{"compound": "indium zinc oxide (amorphous, 1 In per 1 Zn)", "system": "O atom (bonded to 2 In and 1 Zn; 2.14 Å from the defect) at interstitial H (charge -1; as a hydroxyl; nearest metals Zn at 2.3 Å, Zn at 2.5 Å, In at 2.8 Å, Zn at 3.3 Å and In at 3.3 Å)", "method": "r2SCAN", "remark": "such values missed their lab check; a learned potential made the glass; it may ionize in a larger cell; metals trap two of the electrons, and in HSE06 such forms are almost never as stable as charge +1", "electric quadrupole coupling constant C_Q of the O-17 nucleus [MHz]": 5.66, "electric-field-gradient (EFG) asymmetry η": 0.42}
{"compound": "gallium zinc oxide (amorphous, 2 Ga per 1 Zn)", "system": "O atom (bonded to 2 Ga and 2 Zn; 2.91 Å from the defect) (the higher in coupling of 2 such) at an O vacancy holding one H (charge +1; as H on metal; the missing O was bonded to 3 Ga; nearest metals Ga at 1.6 Å, Ga at 2.7 Å, Ga at 3.2 Å, Ga at 3.4 Å and Zn at 3.4 Å)", "method": "HSE06 on r2SCAN geometries", "remark": "such values missed their lab check; a learned potential made the glass", "electric quadrupole coupling constant C_Q of the O-17 nucleus [MHz]": 2.46}
{"compound": "indium gallium oxide (amorphous, 2 In per 1 Ga)", "system": "O atom (bonded to 4 In; 3.64 Å from the defect) at interstitial H (charge -1; as H on metal; nearest metals In at 1.9 Å, In at 2.0 Å, In at 2.3 Å, Ga at 3.2 Å and In at 3.3 Å)", "method": "LAK on r2SCAN geometries", "remark": "such values missed their lab check; a learned potential made the glass; usually not the lowest form at this charge", "electric quadrupole coupling constant C_Q of the O-17 nucleus [MHz]": -1.55}
{"compound": "amorphous In-Zn oxide (In:Zn = 5:1)", "system": "O atom (bonded to 4 In; 2.44 Å from the defect) at an O vacancy holding one H (charge +1; as H on metal; the missing O was bonded to 4 In; nearest metals In at 2.0 Å, In at 2.4 Å, In at 2.5 Å, In at 2.7 Å and Zn at 3.1 Å)", "method": "LAK on r2SCAN geometries", "remark": "such values missed their lab check; a learned potential made the glass", "electric quadrupole coupling constant C_Q of the O-17 nucleus [MHz]": 2.22}
{"compound": "gallium zinc oxide (amorphous, 1 Ga per 2 Zn)", "system": "O atom (bonded to 1 Ga and 2 Zn; 2.80 Å from the defect) at interstitial H (charge -1; as a hydroxyl; nearest metals Zn at 2.3 Å, Zn at 2.4 Å, Zn at 2.6 Å, Zn at 2.7 Å and Ga at 3.0 Å)", "method": "HSE06 on r2SCAN geometries", "remark": "such values missed their lab check; a learned potential made the glass; metals trap two of the electrons, and in HSE06 such forms are almost never as stable as charge +1; includes a lasting rearrangement of the glass", "electric quadrupole coupling constant C_Q of the O-17 nucleus [MHz]": 5.89}
{"compound": "gallium zinc oxide (amorphous, 1 Ga per 5 Zn)", "system": "O atom (bonded to 1 Ga and 2 Zn; 2.58 Å from the defect) at an O vacancy holding one H (charge -1; as H on metal; the missing O was bonded to 1 Ga and 3 Zn; nearest metals Ga at 1.6 Å, Zn at 1.7 Å, Zn at 2.1 Å, Zn at 2.2 Å and Zn at 3.0 Å)", "method": "HSE06 on r2SCAN geometries", "remark": "such values missed their lab check; a learned potential made the glass; it may ionize in a larger cell; metals trap two of the electrons, and in HSE06 such forms are almost never as stable as charge +1", "electric quadrupole coupling constant C_Q of the O-17 nucleus [MHz]": 5.01}
{"compound": "amorphous oxide with a metal composition of In:Ga:Zn = 3:2:1", "system": "O atom (bonded to 2 In, 1 Ga and 1 Zn; 3.68 Å from the defect) at interstitial H (charge +1; as a hydroxyl; nearest metals Zn at 2.4 Å, In at 2.5 Å, Zn at 2.5 Å, Ga at 2.6 Å and Zn at 2.7 Å)", "method": "LAK on r2SCAN geometries", "remark": "such values missed their lab check; a learned potential made the glass; the sign means little, as η is near 1", "electric quadrupole coupling constant C_Q of the O-17 nucleus [MHz]": -1.93}
{"compound": "amorphous oxide with a metal composition of In:Ga:Zn = 5:1:6", "system": "O atom (bonded to 2 In and 1 Zn at 1.95 to 2.11 Å), pristine structure from quench run 6", "method": "LAK on r2SCAN geometries", "remark": "such values missed their lab check; a learned potential made the glass", "electric quadrupole coupling constant C_Q of the O-17 nucleus [MHz]": -4.85}
{"compound": "amorphous oxide with a metal composition of In:Ga:Zn = 1:4:1", "system": "O atom (bonded to 3 Ga; 3.95 Å from the defect) at an O vacancy (charge +2; the missing O was bonded to 1 Ga and 2 Zn; nearest metals Ga at 2.2 Å, Zn at 2.4 Å, Zn at 2.6 Å, Ga at 3.2 Å and Ga at 3.5 Å)", "method": "HSE06 on r2SCAN geometries", "remark": "such values missed their lab check; a learned potential made the glass; includes a lasting rearrangement of the glass", "electric quadrupole coupling constant C_Q of the O-17 nucleus [MHz]": 5.97}
{"compound": "amorphous In-Ga oxide (In:Ga = 1:2)", "system": "O atom (bonded to 1 In and 2 Ga at 1.84 to 2.13 Å), defect-free, quenched sample 3", "method": "LAK on r2SCAN geometries", "remark": "such values missed their lab check; a learned potential made the glass", "electric quadrupole coupling constant C_Q of the O-17 nucleus [MHz]": 5.17}
{"compound": "amorphous InGaZnO4 generated with a cooling rate of 270 K/ps", "system": "O atom (bonded to 2 In and 1 Ga; 2.35 Å from the defect) at interstitial H (charge +1; as a hydroxyl; nearest metals Ga at 2.4 Å, Zn at 2.5 Å, Ga at 3.2 Å, Ga at 3.3 Å and In at 3.4 Å)", "method": "LAK on r2SCAN geometries", "remark": "such values missed their lab check; a learned potential made the glass", "electric quadrupole coupling constant C_Q of the O-17 nucleus [MHz]": 4.30}
{"compound": "am-Ga2O3", "system": "O atom (neighbours Ga at 1.83 Å (which has 4 O), Ga at 1.93 Å (5 O), Ga at 1.97 Å (4 O); 3.03 Å from the defect) at an O vacancy (charge 0; the missing O was bonded to 3 Ga; nearest metals Ga at 1.4 Å, Ga at 1.7 Å, Ga at 2.3 Å, Ga at 3.3 Å and Ga at 3.4 Å)", "method": "LAK on r2SCAN geometries", "remark": "such values missed their lab check; a learned potential made the glass; includes a lasting rearrangement of the glass", "electric quadrupole coupling constant C_Q of the O-17 nucleus [MHz]": 5.25, "electric-field-gradient (EFG) asymmetry η": 0.32}
{"compound": "indium gallium oxide (amorphous, 1 In per 5 Ga)", "system": "O atom (bonded to 3 Ga; 3.10 Å from the defect) at an O vacancy holding one H (charge +1; as H on metal; the missing O was bonded to 1 In and 2 Ga; nearest metals Ga at 1.7 Å, Ga at 1.8 Å, In at 2.6 Å, Ga at 3.3 Å and In at 3.7 Å)", "method": "LAK on r2SCAN geometries", "remark": "such values missed their lab check; a learned potential made the glass", "electric quadrupole coupling constant C_Q of the O-17 nucleus [MHz]": 5.01}
{"compound": "indium zinc oxide (amorphous, 1 In per 3 Zn)", "system": "O atom (bonded to 2 In and 2 Zn; 3.52 Å from the defect) at interstitial H (charge +1; as a hydroxyl; nearest metals Zn at 2.2 Å, Zn at 2.5 Å, In at 2.7 Å, In at 2.8 Å and Zn at 2.8 Å)", "method": "r2SCAN", "remark": "such values missed their lab check; a learned potential made the glass", "electric quadrupole coupling constant C_Q of the O-17 nucleus [MHz]": -3.94, "electric-field-gradient (EFG) asymmetry η": 0.53}
{"compound": "indium zinc oxide (amorphous, 1 In per 5 Zn)", "system": "O atom (bonded to 1 In and 3 Zn; 3.21 Å from the defect) at an O vacancy (charge +2; the missing O was bonded to 2 In and 2 Zn; nearest metals Zn at 2.0 Å, In at 2.4 Å, Zn at 2.6 Å, In at 2.9 Å and Zn at 3.3 Å)", "method": "LAK on r2SCAN geometries", "remark": "such values missed their lab check; a learned potential made the glass", "electric quadrupole coupling constant C_Q of the O-17 nucleus [MHz]": 2.03}
{"compound": "amorphous oxide with a metal composition of In:Ga:Zn = 3:1:1", "system": "O atom (bonded to 2 In and 1 Zn; 3.31 Å from the defect) at an O vacancy (charge 0; the missing O was bonded to 2 In and 1 Ga; nearest metals In at 1.4 Å, Ga at 1.8 Å, In at 2.9 Å, In at 3.3 Å and Zn at 3.5 Å)", "method": "HSE06 on r2SCAN geometries", "remark": "such values missed their lab check; a learned potential made the glass; includes a lasting rearrangement of the glass", "electric quadrupole coupling constant C_Q of the O-17 nucleus [MHz]": 4.97}
{"compound": "gallium zinc oxide (amorphous, 5 Ga per 1 Zn)", "system": "O atom (bonded to 3 Ga; 3.60 Å from the defect) at interstitial H (charge +1; as a hydroxyl; nearest metals Ga at 2.4 Å, Zn at 2.5 Å, Zn at 2.5 Å, Ga at 2.6 Å and Ga at 2.8 Å)", "method": "LAK on r2SCAN geometries", "remark": "such values missed their lab check; a learned potential made the glass", "electric quadrupole coupling constant C_Q of the O-17 nucleus [MHz]": 4.89}
{"compound": "amorphous In-Ga-Zn oxide (In:Ga:Zn = 3:1:2)", "system": "O atom (bonded to 2 In, 1 Ga and 1 Zn; to 3 In and 1 Ga without the defect; 2.16 Å from the defect) at an O vacancy with one H 3.6 Å away (charge -1; as H on metal; the missing O was bonded to 3 In and 1 Ga; the metals nearest to the vacant site are Zn at 1.5 Å, Ga at 1.6 Å, In at 2.5 Å, Zn at 2.8 Å and Zn at 3.5 Å)", "method": "HSE06 on r2SCAN geometries", "remark": "such values missed their lab check; a learned potential made the glass; it may ionize in a larger cell; metals trap two of the electrons, and in HSE06 such forms are almost never as stable as charge +1", "electric quadrupole coupling constant C_Q of the O-17 nucleus [MHz]": 3.67}
{"compound": "amorphous oxide with a metal composition of In:Ga:Zn = 4:1:1", "system": "O atom (bonded to 3 In and 1 Zn; to 3 In without the defect; 2.82 Å from the defect) at interstitial H (charge -1; as H on metal; nearest metals Zn at 1.7 Å, In at 1.8 Å, Ga at 2.8 Å, In at 3.3 Å and In at 3.4 Å)", "method": "r2SCAN", "remark": "such values missed their lab check; a learned potential made the glass; usually not the lowest form at this charge", "electric quadrupole coupling constant C_Q of the O-17 nucleus [MHz]": 2.90, "electric-field-gradient (EFG) asymmetry η": 0.37}
{"compound": "amorphous In-Ga-Zn oxide (In:Ga:Zn = 2:3:1)", "system": "O atom (bonded to 3 Ga; 3.94 Å from the defect) at interstitial H (charge -1; as H on metal; nearest metals In at 1.9 Å, In at 2.0 Å, Ga at 2.7 Å, In at 3.1 Å and Zn at 3.2 Å)", "method": "HSE06 on r2SCAN geometries", "remark": "such values missed their lab check; a learned potential made the glass; usually not the lowest form at this charge; includes a lasting rearrangement of the glass", "electric quadrupole coupling constant C_Q of the O-17 nucleus [MHz]": 5.38}
{"compound": "amorphous oxide with a metal composition of In:Ga:Zn = 1:1:4", "system": "O atom (neighbours Zn at 1.92 Å (which has 4 O), Zn at 1.97 Å (4 O), Zn at 2.03 Å (3 O), Zn at 2.04 Å (4 O); 3.44 Å from the defect) at an O vacancy (charge 0; the missing O was bonded to 4 Zn; nearest metals Zn at 1.6 Å, Zn at 1.9 Å, Zn at 1.9 Å, Zn at 3.0 Å and In at 3.6 Å)", "method": "HSE06 on r2SCAN geometries", "remark": "such values missed their lab check; a learned potential made the glass; the sign means little, as η is near 1", "electric quadrupole coupling constant C_Q of the O-17 nucleus [MHz]": -1.04, "electric-field-gradient (EFG) asymmetry η": 0.97}
{"compound": "indium zinc oxide (amorphous, 2 In per 1 Zn)", "system": "O atom (bonded to 3 In and 1 Zn; 3.69 Å from the defect) at interstitial H (charge +1; as a hydroxyl; nearest metals In at 2.6 Å, In at 2.6 Å, In at 2.9 Å, In at 3.4 Å and In at 3.5 Å)", "method": "r2SCAN", "remark": "such values missed their lab check; a learned potential made the glass", "electric quadrupole coupling constant C_Q of the O-17 nucleus [MHz]": -1.52, "electric-field-gradient (EFG) asymmetry η": 0.26}
{"compound": "amorphous In-Ga oxide (In:Ga = 3:1)", "system": "O atom (bonded to 3 In; 2.91 Å from the defect) at interstitial H (charge +1; as a hydroxyl; nearest metals In at 2.5 Å, In at 2.7 Å, In at 2.9 Å, In at 3.2 Å and In at 3.3 Å)", "method": "HSE06 on r2SCAN geometries", "remark": "such values missed their lab check; a learned potential made the glass", "electric quadrupole coupling constant C_Q of the O-17 nucleus [MHz]": 4.95}
{"compound": "indium gallium oxide (amorphous, 1 In per 1 Ga)", "system": "O atom (bonded to 2 In and 1 Ga; to 3 Ga without the defect; 2.49 Å from the defect) at an O vacancy with one H 2.1 Å away (charge -1; as H on metal; the missing O was bonded to 3 Ga; the metals nearest to the vacant site are Ga at 1.7 Å, In at 1.7 Å, Ga at 2.7 Å, Ga at 3.3 Å and Ga at 3.4 Å)", "method": "HSE06 on r2SCAN geometries", "remark": "such values missed their lab check; a learned potential made the glass; metals trap two of the electrons, and in HSE06 such forms are almost never as stable as charge +1; includes a lasting rearrangement of the glass", "electric quadrupole coupling constant C_Q of the O-17 nucleus [MHz]": -4.34}
{"compound": "am-In2O3", "system": "O atom (bonded to 4 In; 2.48 Å from the defect) at an O vacancy (charge +2; the missing O was bonded to 3 In; nearest metals In at 2.1 Å, In at 2.2 Å, In at 2.5 Å, In at 3.4 Å and In at 3.8 Å)", "method": "r2SCAN", "remark": "such values missed their lab check; a learned potential made the glass", "electric quadrupole coupling constant C_Q of the O-17 nucleus [MHz]": 3.39, "electric-field-gradient (EFG) asymmetry η": 0.34}
{"compound": "amorphous oxide with a metal composition of In:Ga:Zn = 2:1:2", "system": "O atom (bonded to 1 Ga and 3 Zn; 2.88 Å from the defect) at an O vacancy with one H 3.2 Å away (charge -1; as H on metal; the missing O was bonded to 1 In, 1 Ga and 2 Zn; the metals nearest to the vacant site are Ga at 1.5 Å, In at 1.9 Å, Zn at 2.2 Å, In at 3.0 Å and In at 3.6 Å)", "method": "HSE06 on r2SCAN geometries", "remark": "such values missed their lab check; a learned potential made the glass; metals trap two of the electrons, and in HSE06 such forms are almost never as stable as charge +1", "electric quadrupole coupling constant C_Q of the O-17 nucleus [MHz]": -2.91}
{"compound": "gallium zinc oxide (amorphous, 1 Ga per 1 Zn)", "system": "O atom (bonded to 1 Ga and 2 Zn at 1.81 to 1.93 Å), pristine structure from quench run 4", "method": "LAK on r2SCAN geometries", "remark": "such values missed their lab check; a learned potential made the glass", "electric quadrupole coupling constant C_Q of the O-17 nucleus [MHz]": 4.71}
{"compound": "amorphous oxide with a metal composition of In:Ga:Zn = 1:2:1", "system": "O atom (bonded to 2 In and 1 Ga; 3.00 Å from the defect) at an O vacancy (charge +2; the missing O was bonded to 2 In and 1 Ga; nearest metals Ga at 2.4 Å, In at 2.4 Å, In at 2.4 Å, Zn at 3.0 Å and In at 3.6 Å)", "method": "LAK on r2SCAN geometries", "remark": "such values missed their lab check; a learned potential made the glass", "electric quadrupole coupling constant C_Q of the O-17 nucleus [MHz]": 5.93}
{"compound": "amorphous oxide with a metal composition of In:Ga:Zn = 2:1:3", "system": "O atom (bonded to 2 In, 1 Ga and 1 Zn; 2.53 Å from the defect) at interstitial H (charge -1; as a hydroxyl; nearest metals Ga at 2.3 Å, In at 2.7 Å, Zn at 2.7 Å, In at 2.9 Å and In at 3.0 Å)", "method": "LAK on r2SCAN geometries", "remark": "such values missed their lab check; a learned potential made the glass; the structure isn't a minimum in HSE06; it may ionize in a larger cell; metals trap two of the electrons, and in HSE06 such forms are almost never as stable as charge +1", "electric quadrupole coupling constant C_Q of the O-17 nucleus [MHz]": 2.47}
{"compound": "amorphous oxide with a metal composition of In:Ga:Zn = 2:1:1", "system": "O atom (bonded to 2 Ga and 1 Zn; to 2 Ga and 2 Zn without the defect; 2.37 Å from the defect) at an O vacancy holding one H (charge +1; as H on metal; the missing O was bonded to 1 In, 2 Ga and 1 Zn; nearest metals Ga at 1.8 Å, Zn at 1.8 Å, In at 2.2 Å, Ga at 2.9 Å and In at 3.7 Å)", "method": "r2SCAN", "remark": "such values missed their lab check; a learned potential made the glass", "electric quadrupole coupling constant C_Q of the O-17 nucleus [MHz]": 5.05, "electric-field-gradient (EFG) asymmetry η": 0.63}
{"compound": "amorphous oxide with a metal composition of In:Ga:Zn = 1:3:2", "system": "O atom (of a hydroxyl; neighbours Ga at 1.95 Å (which has 5 O), Ga at 1.99 Å (5 O); H at 0.974 Å; 0.97 Å from the defect) at interstitial H (charge +1; as a hydroxyl; nearest metals Ga at 2.5 Å, Ga at 2.5 Å, Ga at 3.3 Å, Zn at 3.4 Å and Ga at 3.5 Å)", "method": "r2SCAN", "remark": "such values missed their lab check; a learned potential made the glass", "electric quadrupole coupling constant C_Q of the O-17 nucleus [MHz]": 8.57, "electric-field-gradient (EFG) asymmetry η": 0.57}